DFT results

According to r2SCAN, a freestanding 0.73 nm thick membrane with (110) surface orientation, made of cubic Au (space group No. 225) (thickness 5 ML, temperature 300 K, current direction [001]) (remark: not checked against measurements) has a G_ball/W of 7.12 G₀/nm, a ballistic electrical conductance divided by cross-section area of 0.756 ×10¹⁵ S/m², a ballistic conductance per area normalized to the bulk value of 0.871 and a conductivity relative to bulk at the same constant relaxation time of 0.731.